Ag2Pd4Al (P1)
functional: WC
remark: doubtful: it includes the strain energy of another functional's geometry
excess enthalpy over a mechanical mixture of R-3 Ag6Al and R-3 Pd6Al: -35.93 meV atom⁻¹

Ag5PdAl (P1)
functional: WC
remark: doubtful: it includes the strain energy of another functional's geometry
excess enthalpy over a mechanical mixture of R-3 Ag6Al and R-3 Pd6Al: -22.49 meV atom⁻¹